Calculated properties

| crystal | space group | system | theory | remark | result |
|---|---|---|---|---|---|
| 4H-SiC | P63mc | interstitial Pt, 4H polytype, charge -2, atom: Si with 2 C at 1.83 to 1.87 Å, 1 Pt at 2.15 Å and 3 Si at 2.42 to 2.59 Å, 2.1 Å from the defect | PBEsol ΔSCF on r²SCAN geometries | such values missed their lab check; the frozen core may make Si's shifts 10 to 20% too large | Si 2p XPS chemical shift vs. the equivalent site in the defect-free crystal -2.14 eV; Si 2p XPS chemical shift vs. the mean of all silicon sites in the defect-free crystal -2.16 eV |
| SiO2 on Si(001) with 1.5% biaxial tension | - | Si atom (bonded to 1 H at 1.68 Å and 4 Si at 2.35 to 2.51 Å; bonded to the added H; 7.8 Å into the Si from the other interface) at interstitial H (charge -1; 8.8 Å into the Si from the interface) in a stack | PBEsol ΔSCF on HSE06 geometries | atoms' shifts narrowly missed their lab check; one small model of the interface; the frozen core made Si's shifts 12% too large in test molecules | ΔE_B(Si 2p) relative to the same atom in the defect-free system -0.41 eV; initial-state Si 2p binding energy shift relative to the same atom in the defect-free structure -0.42 eV; final-state relaxation contribution to the Si 2p BE shift vs. the same atom with no defect 0.01 eV |
| HfO2/SiO2 on (001) Si0.75Ge0.25 coherently strained to silicon | - | Si atom (bonded to 1 H at 1.48 Å, 2 Si at 2.34 to 2.36 Å and 1 Ge at 2.39 Å; bonded to the added H; 1.5 Å into the Si0.75Ge0.25 from the Si0.75Ge0.25/SiO2 interface at the channel's upper face) at a Si vacancy with added 3 H (charge 0; spin moment 1 μB; 2.9 Å into the Si0.75Ge0.25 from the Si0.75Ge0.25/SiO2 interface at the channel's upper face) in a stack | r²SCAN ΔSCF on HSE06 geometries | atoms' shifts narrowly missed their lab check; one small model of the interface; the alloy is an ordered stand-in; the mean of any spin-split line; the frozen core made Si's shifts 12% too large in test molecules | Si 2p binding energy shift referenced to the average in the interior of defect-free Si0.75Ge0.25 -0.13 eV |
| polar-face SiO2/4H-SiC interface model 3 | - | Si atom (bonded to 4 C at 1.87 to 1.90 Å; 5.8 Å from the defect's centre; 6.4 Å into the 4H-SiC from the interface at the C face (000-1) of 4H-SiC) at interstitial H (charge +1; 4.5 Å into the 4H-SiC from the interface at the Si face (0001) of 4H-SiC) in a stack | HSE06 ΔSCF | atoms' shifts narrowly missed their lab check; one small model of the interface; the frozen core made Si's shifts 12% too large in test molecules | ΔBE(Si 2p) vs. the interior average of defect-free 4H-SiC 0.26 eV |
| zircon-type ZrSiO4 | - | substitutional Y on the Zr site complexed with a vacant O site, charge -1, atom: Si with 3 O at 1.67 to 1.69 Å, 1.4 Å from the defect | PBEsol ΔSCF on r²SCAN geometries | such values missed their lab check; the frozen core may make Si's shifts 10 to 20% too large | change in silicon 2p binding energy from its perfect-crystal value -1.31 eV |
| HfSiO4 on (001)-oriented Si | - | Si atom (bonded to 3 O at 1.62 to 1.65 Å and 1 Si at 2.39 Å; 1.2 Å from the defect's centre; 6.1 Å into the amorphous HfSiO4 from the interface) at an O vacancy (charge 0; 5.7 Å into the amorphous HfSiO4 from the interface) in a stack | HSE06 ΔSCF | atoms' shifts narrowly missed their lab check; one small model of the interface; the frozen core made Si's shifts 12% too large in test molecules; includes this model's interface dipole | silicon 2p core-electron binding energy relative to its average inside the Si with the defect absent 2.55 eV |
| amorphous Al2O3 on an amorphous SiO2 substrate | - | Si atom (bonded to 4 O at 1.58 to 1.65 Å; 3.1 Å from the defect's centre; 6.1 Å into the amorphous SiO2 from the other interface) at an O vacancy (charge +2; 4.8 Å into the amorphous SiO2 from the interface) in a stack | r²SCAN ΔSCF on HSE06 geometries | atoms' shifts narrowly missed their lab check; one small model of the interface; atoms move off their sites; the frozen core made Si's shifts 12% too large in test molecules | ΔE_B(Si 2p) referenced to the average line position inside the a-SiO2 layer without the defect 1.05 eV |